LaInGe (Cmcm, orthorhombic)
functional: DFT-r2SCAN
La-5d N(E_F) per eV per La atom: 0.25
La-4f N(E_F) per eV per La atom: 0.086
In-5s N(E_F) per eV per In atom: 0.048
In-5p N(E_F) per eV per In atom: 0.15
Ge-4s N(E_F) per eV per Ge atom: 0.004
Ge-4p N(E_F) per eV per Ge atom: 0.32

Cs2SeBr4Cl2 (I4/mmm)
functional: DFT-HSE06
calculated electronic band gap: 2.54 eV

InGaCl₄ (Pnma, orthorhombic)
functional: r²SCAN+rVV10
electron band mass: 1.30 m_e

AgAuZn₂ (P4/mmm, tetragonal)
functional: DFT-r2SCAN
mean net atomic charge of Ag from Bader analysis: -0.20 e
mean net atomic charge of Au from Bader analysis: -0.73 e
mean net atomic charge of Zn from Bader analysis: 0.47 e